First-principles data

HSE06-D3(BJ)//r2SCAN+rVV10 gives a neutral Bi atom on Si's site in clean 2×1 Si(001) with all top-layer sites occupied by arsenic (2.36 nm² cell) (remark: r2SCAN+rVV10 missed its lab check; its electronic state is in doubt) an energy of the atom in the second layer relative to the ninth layer of -0.71 eV, a segregation energy from the ninth to the third atomic layer (between the dimer rows), negative if favourable of -0.29 eV, an E_seg, 9th → 4th layer, between dimer rows (negative if favorable) of -0.22 eV, a ΔE(9→4) under a dimer row, negative when favorable of 0.28 eV and a layer-9-to-layer-6 segregation energy, negative values favour segregation of -0.02 eV.
rev-vdW-DF2//r2SCAN+rVV10 gives a neutral Ge atom on C's site in unterminated diamond(001) surface in its 2×1 reconstruction (1.01 nm² cell) (remark: r2SCAN+rVV10 missed its lab check; its electronic state is in doubt) an energy of the atom in the second layer relative to the ninth layer of -3.23 eV, a segregation energy from the ninth to the third atomic layer (between the dimer rows), negative if favourable of -2.50 eV, an E_seg, 9th → 4th layer, between dimer rows (negative if favorable) of -1.83 eV, a ΔE(9→4) under a dimer row, negative when favorable of 1.62 eV and a layer-9-to-layer-6 segregation energy, negative values favour segregation of -0.08 eV.
rev-vdW-DF2//r2SCAN+rVV10 gives a neutral Pb atom on Si's site in clean 2×1 Si(001) with all top-layer sites occupied by arsenic (2.36 nm² cell) (remark: r2SCAN+rVV10 missed its lab check) an energy of the atom in the second layer relative to the ninth layer of -0.68 eV, a segregation energy from the ninth to the third atomic layer (between the dimer rows), negative if favourable of -0.48 eV, an E_seg, 9th → 4th layer, between dimer rows (negative if favorable) of -0.34 eV, a ΔE(9→4) under a dimer row, negative when favorable of 0.23 eV and a layer-9-to-layer-6 segregation energy, negative values favour segregation of -0.02 eV.